Calculations on the (031) twin boundary in m-HfO2 with r²SCAN (remark: from thin grains and few k-points, so it can be tenths of an eV off) yield an E_HOMO − E_VBM,bulk of 0.23 eV and a lowest empty level relative to the bulk CBM of -0.36 eV.

With GGA-PBEsol, we obtain for the (321) twin boundary in rutile TiO2 (remark: from thin grains and few k-points, so it can be tenths of an eV off; may depend on the cell's size; a lower structure may exist; the boundary is a wide layer) an E_HOMO − E_VBM,bulk of -0.18 eV and a lowest empty level relative to the bulk CBM of 0.09 eV.